Cs5 Sr1 [Cmmm] by r²SCAN => average volume per atom 105.2 Å³ per atom
Pb0.371Ge0.629Te [Fm-3m], random alloy by r2SCAN+rVV10 (remark: The cell didn't keep the structure that is given, since the atoms of one kind of site moved 0.16 Å together, so its values are those of a distorted form) => average volume per atom 30.2 Å³ per atom